Simulation summary

r2SCAN+rVV10 run on YB in R-3m finished: spin polarization P of the electric current (P < 0 for minority spin) = 0.00 %, rms Fermi velocity = 3.48 10⁵ m/s, lowest plasma frequency ωp along any direction = 3.30 eV, product of bulk resistivity and electron mean free path = 11.8 10⁻¹⁶ Ω m², ρ0λ along the optimal transport axis = 9.9 10⁻¹⁶ Ω m², ρλ figure of merit along the least favorable axis = 19.0 10⁻¹⁶ Ω m²
r²SCAN run on Zr3W3N in Fd-3m finished: spin polarization P of the electric current (P < 0 for minority spin) = 0.00 %, lowest plasma frequency ωp along any direction = 2.32 eV, highest Drude plasma frequency along any direction = 2.32 eV, product of bulk resistivity and electron mean free path = 23.7 10⁻¹⁶ Ω m², ρ0λ along the optimal transport axis = 23.7 10⁻¹⁶ Ω m², ρλ figure of merit along the least favorable axis = 23.7 10⁻¹⁶ Ω m²